Q: What does HSE12 give for a (101)-oriented SrGaAlSe4 surface [P4/nbm] (d_slab = 7.2 Å)?
A: The calculated direct band gap is 3.225 eV.

Task: estimate the HSE06 result for a (100)-oriented VNi3 surface [Pmmn] (d_slab = 8.1 Å).
Answer: electron work function 4.84 eV

Task: estimate the v2-sregTM result for the (110) surface of IrNiSi [F-43m] (3.8 Å film).
Answer: density of states within about 0.2 eV of the Fermi energy 1.229 states/eV per atom

Task: estimate the r2SCAN+D3(BJ) result for a neutral Se-site vacancy (V_Se) (site 3 of 3) in WSe6ICl6 [P-1] (supercell of 28 atoms).
Answer: average outward breathing displacement of the defect's nearest neighbours -0.913 Å and maximum host-atom displacement Δr_max 1.845 Å